Computed values

B-tantalum(V) oxide, tungsten replacing tantalum (WTa); r²SCAN (remark: the spin is unsure); local moment on the W atom (charge -1, in its PAW sphere): 1.28 μB; local moment on the W atom (charge -2, in its PAW sphere): 1.89 μB; local moment on the W atom (charge -3, in its PAW sphere): 1.29 μB